trigonal ordered Ba₀.₅Sr₀.₅CuSb [P3̄m1, No. 164] was studied in r2SCAN+rVV10, where its reflectivity at 450 nm equals 43 %, its reflectivity at 550 nm equals 49 %, its reflectivity at 633 nm equals 48 % and its reflectivity at 650 nm equals 48 %.